Calculated properties

| Formula | Symmetry | Case | Theory | Distance from As to its nearest atom (at the core, charge 0) [Å] | Löwdin charge of As (at the core, charge 0) [e] | Distance of its best site from the core's centre (charge 0) [Å] | Excess Voronoi volume of its best site in the clean core (charge 0) [%] |
|---|---|---|---|---|---|---|---|
| cubic AlAs | F-43m | As on Al's site at the As core of the 30° Shockley partial, Burgers vector 1/6⟨112⟩, line along ⟨110⟩, glide plane (111), core structure: glide set, with its core atoms paired along the line, one defect per 16.1 Å of line | r2SCAN | 2.55 | 0.20 | 2.2 | 7.2 |